First-principles data

an interstitial O2 molecule in amorphous InGaZnO4, at a site beside a void where it rests at charge 0 as a triplet O2 molecule, with O bonded to no metal, and O bonded to no metal, Fermi level at the conduction band minimum, against O2 gas
functional: HISS
remark: a learned potential made the glass; not checked against measurements, and a related check on crystals missed; without dispersion; one site in one model
energy of formation for charge state 0: 0.19 eV

amorphous SiO2 film surface with an areal OH density of 4.1/nm², reaction O-H* + Hf(NMe2)4 → O-Hf(NMe2)3* + HNMe2 (Hf(NMe2)4 = tetrakis(dimethylamido)hafnium) at a full inhibitor layer of butyl(dimethylamino)dimethylsilane (bound by SiMe2(nBu)(NMe2) + H* → SiC6H15* + C2H7N; 2.1 per nm²), 1.45 nm² cell
functional: optB88-vdW//r2SCAN+rVV10
remark: not checked against measurements; one patch of a glass that a learned potential made; the slab has a lower form
E(adsorbed products) − E(separated reactants): -1.21 eV
ΔEr for non-interacting reactants going to non-interacting products: -0.71 eV